Simulation summary

| compound | symmetry | system | method | remark | result |
|---|---|---|---|---|---|
| Cd₅S₃Se₂ | Imm2 | (100)-oriented surface, t_film = 8.4 Å | HISS | - | electron affinity 3.9 eV |
| Ba₃CaO₉Ru₂ | P6₃/mmc | O-site Cl (ClO) (next to 1 Ru), on 1 of 18 sublattice sites | GGA-PBEsol | not the ground state | lattice constant a 5.891 Å; lattice constant c 14.62 Å; mean distance from the doped site to its nearest neighbour 2.343 Å; change in volume per atom 4.160 % |
| TaZn₃ | P6₃/mmc | (0001)-oriented surface, t_film = 6.7 Å | r²SCAN | - | work function 4.4 eV |
| MgRh₂Si | Cmcm | neutral missing Mg atom (VMg), supercell size: 24 atoms | GGA-PBEsol | - | density of states within about 0.4 eV of the Fermi level 0.585 states/eV per atom |